DFT results

LDA gives Mn4Fe2GeSi (P-4m2) (at 16 GPa) (remark: doubtful) an electronic density of states near the Fermi level (within about 0.2 eV) of 0.392 states/eV per atom, a spin polarization near E_F of 71.69 % and a largest single-site spin moment (m_max) of 2.680 μ_B.